Calculated properties

formula  symmetry  method  density [g/cm³]  energy above competing phases [meV/atom]  cohesive energy [eV/atom]  states at Fermi level [per eV per atom]
Li2Ba2In  P4/mbm  r2SCAN meta-GGA  3.94  113  2.09  0.88